Simulation summary

BEEF-vdW predicts that the (110) surface of gold antimonide AuSb (Fm-3m, no. 225) (10.0 Å film) has a work function of 4.92 eV.